Simulation summary

Ir$_5$Ru (space group P4/mmm, tetragonal) by DFT (LDA) => average DOS within approximately ±0.2 eV of the Fermi level 0.899 states/eV per atom
SeSnTe (space group P-3m1, trigonal), on the lattice of TiSeTe by r2SCAN+rVV10 => average DOS within approximately ±0.2 eV of the Fermi level 0.404 states/eV per atom
MgSnTe$_2$ (space group R-3m, rhombohedral) by HSE12s => average DOS within approximately ±0.2 eV of the Fermi level 0.012 states/eV per atom
BaPd2Sb (space group R-3m) by DFT-r2SCAN => average DOS within approximately ±0.2 eV of the Fermi level 0.477 states/eV per atom, average Fermi velocity 5.412 10⁵ m/s, free-carrier plasma energy averaged over all directions 4.545 eV, ab-plane unscreened plasma frequency 5.536 eV, c-axis unscreened plasma energy 0.818 eV, bulk resistivity × MFP, directional mean 18.26 10⁻¹⁶ Ω m²
AgAuIn$_3$Sn (space group Pmm2, orthorhombic), at 1.5 GPa by DFT-HSE06 => average DOS within approximately ±0.2 eV of the Fermi level 0.278 states/eV per atom
Mo2Ru3Ni (space group P3m1), +0.75% shear strain between [11-20] and [1-100] by DFT-r2SCAN => average DOS within approximately ±0.2 eV of the Fermi level 1.018 states/eV per atom, strain-induced change in total energy 0.196 meV per atom, shear stress 0.629 GPa
C$_4$NbSi$_2$W (space group P3m1, trigonal) by SG4 => average DOS within approximately ±0.2 eV of the Fermi level 0.336 states/eV per atom
FrNaCuPo2 (space group I-4m2) by DFT-HSE06 => average DOS within approximately ±0.2 eV of the Fermi level 0.445 states/eV per atom